Computed values

Within PBEsol+DMFT, a (0001) film of Cr2Mn (about 12 Å thick ({111} on the underlying cubic axes), with V for the outermost Cr) is found to have a maximum long-time d-shell magnetic moment in the paramagnetic phase of 0.690 Bohr magnetons, a maximum instantaneous local moment of a d shell of 2.095 Bohr magnetons and a ratio of the quasiparticle effective mass to the band mass of 1.419. Br substituting for Se (Br_Se) in Co2CsSe2 (space group I4/mmm) (substitution level 1/10) was studied in PBEsol+DMFT, where its maximum long-time d-shell magnetic moment in the paramagnetic phase equals 1.185 Bohr magnetons and its maximum instantaneous local moment of a d shell equals 1.696 Bohr magnetons. CoRu3Sc2 (space group R-3m) was studied in PBEsol+DMFT, where its maximum long-time d-shell magnetic moment in the paramagnetic phase equals 0.398 Bohr magnetons and its maximum instantaneous local moment of a d shell equals 1.534 Bohr magnetons. Ru substituting for Ni (Ru_Ni) in wolframite-type nickel(II) tungstate (substitution level 1/4) was studied in PBEsol+DMFT (remark: not the ground state), where its maximum long-time d-shell magnetic moment in the paramagnetic phase equals 1.864 Bohr magnetons and its maximum instantaneous local moment of a d shell equals 1.907 Bohr magnetons. PdMn2Sc3Ge3(010) (space group Amm2) (5.6 Å thick layer) was studied in PBEsol+DMFT (remark: not the ground state), where its maximum long-time d-shell magnetic moment in the paramagnetic phase equals 3.517 Bohr magnetons and its maximum instantaneous local moment of a d shell equals 3.664 Bohr magnetons. Heusler InPd2Zr(110) (4.6 Å thick layer) was studied in PBEsol+DMFT, where its maximum long-time d-shell magnetic moment in the paramagnetic phase equals 0.000 Bohr magnetons, its maximum instantaneous local moment of a d shell equals 0.766 Bohr magnetons and its ratio of the quasiparticle effective mass to the band mass equals 1.010. Ag7Co9 (space group P3m1) was studied in PBEsol+DMFT, where its maximum long-time d-shell magnetic moment in the paramagnetic phase equals 1.565 Bohr magnetons and its maximum instantaneous local moment of a d shell equals 1.860 Bohr magnetons. Within PBEsol+DMFT, the (0001) surface of CrIr3 (space group P63/mmc) (6.4 Å film) is found to have a maximum long-time d-shell magnetic moment in the paramagnetic phase of 1.417 Bohr magnetons, a maximum instantaneous local moment of a d shell of 2.633 Bohr magnetons and a ratio of the quasiparticle effective mass to the band mass of 1.444. NbHf2Te2 (space group I4/mmm) was studied in PBEsol+DMFT, where its maximum long-time d-shell magnetic moment in the paramagnetic phase equals 0.120 Bohr magnetons, its maximum instantaneous local moment of a d shell equals 1.725 Bohr magnetons and its ratio of the quasiparticle effective mass to the band mass equals 1.060. The (11-20) surface of Nb2CuCS2 (space group P3m1) (5.0 Å film) was studied in PBEsol+DMFT, where its maximum long-time d-shell magnetic moment in the paramagnetic phase equals 0.114 Bohr magnetons, its maximum instantaneous local moment of a d shell equals 1.658 Bohr magnetons and its ratio of the quasiparticle effective mass to the band mass equals 1.068. A (110) surface slab of NiRh2Cs2S4 (approximately 8 Å thick, indexed in the unit cell of the ordered structure) was studied in PBEsol+DMFT, where its maximum long-time d-shell magnetic moment in the paramagnetic phase equals 0.420 Bohr magnetons and its maximum instantaneous local moment of a d shell equals 1.255 Bohr magnetons. La2IrNi4Sb3 (space group P-4m2) was studied in PBEsol+DMFT, where its maximum long-time d-shell magnetic moment in the paramagnetic phase equals 0.146 Bohr magnetons and its maximum instantaneous local moment of a d shell equals 1.005 Bohr magnetons. Within PBEsol+DMFT, Zn substituting for Cu (Zn_Cu) (site 1 of 2) in Cu2Ti (space group P63/mmc) (substitution level 1/24) is found to have a maximum long-time d-shell magnetic moment in the paramagnetic phase of 0.759 Bohr magnetons and a maximum instantaneous local moment of a d shell of 1.797 Bohr magnetons. Within PBEsol+DMFT, Ni3Mg2As (space group P63/mmc) is found to have a maximum long-time d-shell magnetic moment in the paramagnetic phase of 0.075 Bohr magnetons, a maximum instantaneous local moment of a d shell of 0.953 Bohr magnetons and a ratio of the quasiparticle effective mass to the band mass of 1.357. Within PBEsol+DMFT, Al3CoRu2(101) (space group P4/mmm) (5.6 Å thick layer) is found to have a maximum long-time d-shell magnetic moment in the paramagnetic phase of 0.351 Bohr magnetons, a maximum instantaneous local moment of a d shell of 1.524 Bohr magnetons and a ratio of the quasiparticle effective mass to the band mass of 1.411. Y substituting for Sc (Y_Sc) in MnSc2S4 (space group I41/amd) (substitution level 1/8) was studied in PBEsol+DMFT (remark: not the ground state), where its maximum long-time d-shell magnetic moment in the paramagnetic phase equals 4.707 Bohr magnetons and its maximum instantaneous local moment of a d shell equals 4.739 Bohr magnetons.